Simulation summary

Within PBE+D3(BJ), a 2D sheet of BiSb3Te6 (Cm, #8) (2 layers) is found to have an IP of 4.74 eV.
ZnHgCdTe3 (Imm2, #44) was studied in PET-OMat-S (machine-learned potential), where its min. optical phonon freq. at Γ (imag. as negative) equals 26.52 cm-1.